DFT results

KPt2Cd4 [No. 123] by r2SCAN -> formation enthalpy -0.20 eV atom⁻¹